First-principles data

When a vacancy on an O site in a stack of m-HfO2(010) with W(110) electrodes on both sides (site coordinated to 1 Hf and 2 W, 1.7 Å from the electrode's surface plane at interface 1, 9.4×10¹³ cm⁻²) is calculated with r2SCAN (remark: one site in one model; only its sign was checked against measurements), the shift in electron barrier height (positive if the EWF increases) is 0.01 eV.
When substitutional Al on the Ti site in the TiN(001)/m-HfO2(010)/TiN(001) metal–insulator–metal stack (electrode surface layer at interface 1, local coordination 5×N + 1×O, areal concentration 9.4×10¹³ cm⁻²) is calculated with LAK (remark: one site in one model; only its sign was checked against measurements), the shift in electron barrier height (positive if the EWF increases) is -0.01 eV.
When La-for-Si substitution in the Mo(110)/a-SiO2/Mo(110) stack (excess O: 1.8 nm⁻²) (interface 1, a-SiO2 side, 3.9 Å from the electrode's surface plane, site bonded to 4 O, 8.9×10¹³ /cm²) is calculated with LAK (remark: one site in one model; the defect moves or rebonds away from this site; includes a wider rearrangement of the stack; only its sign was checked against measurements), the shift in electron barrier height (positive if the EWF increases) is 0.52 eV.
We ran HSE06 on F occupying one O site in a stack of orthorhombic-phase Hf0.5Zr0.5O2 between (111)-oriented TiN electrodes (site coordinated to 2 Hf and 3 Ti, 1.4 Å from the electrode's surface plane at interface 2, 6.3×10¹³ cm⁻²) (remark: one site in one model; the defect moves or rebonds away from this site; the oxide holds a little charge at the Fermi level; run without spin; only its sign was checked against measurements) and found that its shift in electron barrier height (positive if the EWF increases) is 0.00 eV.
When Mg on Al's site in a stack of amorphous Al2O3 between Mo(110) electrodes with 6.2 more O per nm² (2.5 Å from the electrode's outer plane at interface 1, at a site bonded to 5 O, 8.9×10¹³ per cm²) is calculated with HSE06 (remark: one site in one model; only its sign was checked against measurements), the shift in electron barrier height (positive if the EWF increases) is 0.34 eV.
When N on O's site in a stack of amorphous SiO2 between TiN(001) electrodes with 1.7 more O per nm² (1.9 Å from the electrode's outer plane at interface 1, at a site bonded to 2 Si + 1 Ti, 8.6×10¹³ per cm²) is calculated with LAK (remark: one site in one model; only its sign was checked against measurements), the shift in electron barrier height (positive if the EWF increases) is 0.23 eV.
We ran r2SCAN on N on O's site in a stack of amorphous Al2O3 between TiN(001) electrodes with 5.2 more O per nm² (1.9 Å from the electrode's outer plane at interface 1, at a site bonded to 2 Al + 1 Ti, 8.6×10¹³ per cm²) (remark: one site in one model; only its sign was checked against measurements) and found that its shift in electron barrier height (positive if the EWF increases) is 0.04 eV.
When substitutional Mg_Hf in a Mo(110)/m-HfO2(010)/Mo(110) stack with 5.6 excess O atoms per nm² (interface 1, m-HfO2 side, 3.2 Å from the electrode's surface plane, site bonded to 7 O, 9.4×10¹³ /cm²) is calculated with r2SCAN (remark: one site in one model; only its sign was checked against measurements), the shift in electron barrier height (positive if the EWF increases) is 0.43 eV.